Calculations on a (10-10)-oriented hexagonal LaIrSb surface (space group P-62m) (thickness t = 6.5 Å) with PBEsol yield a work function of 2.61 eV.
With vdW-DF-cx, we obtain for a (101)-oriented tetragonal AgF2 surface (space group I4/mcm) (thickness t = 6.1 Å) a work function of 7.21 eV.
Calculations on a sheet of IrNi3Se8 (space group P-3m1) (2 layers) with MS-PBEl yield a work function of 5.16 eV.
Calculations on a (110) slab of SnAu (approximately 15 Å thick, with Bi on the outermost Sn sites) with r2SCAN yield a work function of 4.23 eV.
Calculations on the (100) surface of NiFe (space group P4/nmm) (4.9 Å film) with vdW-DF-cx yield a work function of 4.14 eV.
With r²SCAN+SOC, we obtain for a (101)-oriented tetragonal Ti4WGe3 surface (space group I4/mcm) (thickness t = 6.8 Å) a work function of 3.88 eV.
Calculations on a (100)-oriented orthorhombic Ba3Al4 surface (space group Immm) (thickness t = 11.4 Å) with LDA yield a work function of 2.17 eV.
With TM, we obtain for the (101) surface of NbRu5Si4 (space group P4/mmm) (8.6 Å film) a work function of 4.30 eV.
With HSE06, we obtain for a (100)-oriented orthorhombic Sc3Pt2Al surface (space group Immm) (thickness t = 3.5 Å) a work function of 3.01 eV.
Calculations on the (110) surface of Sc4WRu5 (space group P4/mmm) (8.9 Å film) with r2SCAN yield a work function of 4.17 eV.
Calculations on the (001) surface of Ba2AgO4 (space group I4/mmm) (6.4 Å film) with HSE06 yield a work function of 3.74 eV.
Calculations on a (100)-oriented monoclinic La2AlSi surface (space group P21/m) (thickness t = 11.7 Å) with PBEsol yield a work function of 3.55 eV.